| compound | space group | system | theory | remark | result |
|---|---|---|---|---|---|
| Pt₂AgZn₂ | P4/mbm | (100) surface, 11.0 Å slab | rev-vdW-DF2 | - | density of electronic states g(E) within roughly 0.2 eV on either side of the Fermi level 0.257 states/eV per atom |
| CaYPt4Sn2 | P-6m2 | (11-20) surface, 9.0 Å film | GGA-PBEsol | doubtful | density of electronic states g(E) within roughly 0.2 eV on either side of the Fermi level 0.473 states/eV per atom |
| KSmS₂ | R3̄m | (112̄0) surface, 6.2 Å slab | GGA-PBEsol | - | density of electronic states g(E) within roughly 0.2 eV on either side of the Fermi level 2.152 states/eV per atom; spin polarisation in the vicinity of the Fermi level 99.99 %; maximum spin magnetic moment on a single atom 5.315 μB |
| LaYAg2 | Fm-3m | - | SOGGA | - | density of electronic states g(E) within roughly 0.2 eV on either side of the Fermi level 0.881 states/eV per atom; mean Fermi velocity ⟨vF⟩ 3.336 10⁵ m/s |
| ScZrRuGa | P4mm | (110) surface, 4.6 Å slab | r2SCAN+SOC | doubtful | density of electronic states g(E) within roughly 0.2 eV on either side of the Fermi level 0.906 states/eV per atom |
| δ-Pd₂Al₃ | P3̄m1 | (112̄0) surface, 6.3 Å slab | optPBE-vdW | doubtful: the k-mesh, or the interpolation on it, may be too coarse | density of electronic states g(E) within roughly 0.2 eV on either side of the Fermi level 0.491 states/eV per atom |
| NbW | Amm2 | (010) surface, 9.6 Å film | GGA-PBEsol | - | density of electronic states g(E) within roughly 0.2 eV on either side of the Fermi level 1.045 states/eV per atom |
| Au₄In₂Sb | R3̄m | - | r²SCAN | doubtful: it relaxed to a cell whose proportions differ from the given one's by over 8% | density of electronic states g(E) within roughly 0.2 eV on either side of the Fermi level 0.388 states/eV per atom |
| VWMoGe₆ | Fmm2 | (100) surface, 7.0 Å slab | GGA-PBEsol | - | density of electronic states g(E) within roughly 0.2 eV on either side of the Fermi level 0.772 states/eV per atom; spin polarisation in the vicinity of the Fermi level -3.55 %; maximum spin magnetic moment on a single atom 1.304 μB |
| Ag₃Al₅ | Cm | (010) surface, 4.4 Å slab | r²SCAN | - | density of electronic states g(E) within roughly 0.2 eV on either side of the Fermi level 0.326 states/eV per atom |
| In₂BiTe | Cmcm | (001) surface, 15.3 Å slab | DFT-LDA | - | density of electronic states g(E) within roughly 0.2 eV on either side of the Fermi level 0.312 states/eV per atom |
| IrIn₂ | - | (110) film, roughly 9 Å in thickness, outermost In sites occupied by Sn | HSE | doubtful | density of electronic states g(E) within roughly 0.2 eV on either side of the Fermi level 0.417 states/eV per atom |
| La₆GeTe₃S₂ | C2/m | (010) surface, 12.9 Å slab | GGA-PBEsol | - | density of electronic states g(E) within roughly 0.2 eV on either side of the Fermi level 0.539 states/eV per atom |
| MgTaRh₂ | I4/mmm | (100) surface, 8.4 Å slab | r²SCAN | - | density of electronic states g(E) within roughly 0.2 eV on either side of the Fermi level 0.780 states/eV per atom |
| RhAl3 | P63/mmc | - | rev-vdW-DF2 | - | density of electronic states g(E) within roughly 0.2 eV on either side of the Fermi level 0.208 states/eV per atom |
| RuCoCuAl | F4̄3m | - | HSE | - | density of electronic states g(E) within roughly 0.2 eV on either side of the Fermi level 0.298 states/eV per atom; spin polarisation in the vicinity of the Fermi level -23.20 %; maximum spin magnetic moment on a single atom 1.761 μB |